| Crystal | Space group | Method | Theoretical band gap [eV] |
|---|---|---|---|
| Hg4LaCd | P4/mmm, tetragonal | LDA (VWN) | 0.00 |